With r²SCAN+rVV10, we obtain for a surface Ga atom (bonded to 3 O, and to O of the adsorbate; level with the adsorbate-free surface's top heavy atom) beside the adsorbed product of the step H2O → OH* + H* (H2O dissociates at a bond to H) on bare (010)-oriented β-Ga₂O₃ surface (adsorbate coverage of 0.73 per nm²) (remark: the surface is metastable, as it has a lower form; the product may have lower forms) a minimum Ga–O bond length of 1.77 Å, a largest bond length d(Ga–O) of 1.87 Å and an interatomic distance of the Ga-O bond (substrate to adsorbate) of 2.01 Å.